Computed values

V₃BiO₉ (C2/c), (101̄) face; r2SCAN+rVV10; specific surface energy: 0.53 J/m²